DFT results

monoclinic Bi₂Po in P2₁/m
functional: r²SCAN+rVV10
volume: 39 Å3/atom

orthorhombic Ir₂Ga in Pnma
functional: r2SCAN meta-GGA
volume: 14 Å3/atom